formula; space group; case; method; remark; result
Hf4AlN3; P6_3/mmc, no. 194; neutral aluminum antisite on the nitrogen site (site 1 of 2), calculated in a cell of 48 atoms; PBE; -; "mean outward shift of the defect site's first shell of neighbours 0.207 Å; largest shift of a host atom 0.328 Å"
BiSbTe3; P2/m, no. 10; two-dimensional structure, layer count 2; PBE+D3(BJ); -; electron affinity 4.3 eV
alpha-Si3N4; -; sulfur substitutional on nitrogen (site 4 of 4), sublattice concentration 1/16; PBE+D3(BJ); doubtful: the moment doesn't fit the electron count, so bands are partly filled on this k-mesh; "net spin moment of the cell 0.859 μB; largest spin moment on one atom 0.064 μB"
CdI2-type NiTe2; -; (10-11)-oriented surface, 11.1-Å-thick slab; MS2; -; density of states within about 0.2 eV of the Fermi level 0.459 states/eV per atom